DFT results

rev-vdW-DF2 gives CH₃C(O)CHC(CH₂)O adsorbed on the Rh (100) facet a shortest interfacial C–Rh bond, adsorbate C to surface Rh of 2.10 Å, a shortest interfacial O–Rh bond, adsorbate O to surface Rh of 2.08 Å, a max. C-C bond length (adsorbate) of 1.52 Å and a longest C-O bond length in the adsorbate of 1.38 Å.